DFT results

According to HSE, an O atom (bonded to 3 Hf at 2.02 to 2.19 Å; 2.0 Å into the amorphous HfO2 from the SiO2/HfO2 interface nearest the channel's upper face) in a stack of HfO2/nitrided SiO2 on Si(001) (remark: one small model of the interface) has an IAO atomic charge of oxygen in the electronic ground state of -0.79 e.
According to HSE, an O atom (bonded to 2 Si at 1.62 to 1.64 Å with an angle of 131°; 3.9 Å from the defect's centre; 1.7 Å into the Si from the interface) at a regular Si-Si bond with added H (charge 0; spin moment 1 μB; 0.5 Å into the Si from the interface) in a stack of SiO$_{2}$ on (001) silicon (model 3) (remark: one small model of the interface; the passivant doesn't stay bonded at the defect; the named bond stays whole, and another breaks) has an IAO atomic charge of oxygen in the electronic ground state of -0.92 e.